Simulation summary

r²SCAN predicts that the (01-2) surface of K2GeH2 (P-1) has an E_vac − E_F of 1.91 eV.
G0W0 with spin-orbit coupling predicts that ordered Ge0.75Si0.25O2 (Immm) has a computed band gap of 5.31 eV.